Calculated properties

Task: estimate the HSE06 result for GaInCr2O8 (P-3m1) (remark: doubtful).
Answer: conduction-band effective mass 1.71 mₑ

Q: What does PBEsol give for TiZrSi (Pnma)?
A: The mean atomic volume is 17.2 Å^3/atom.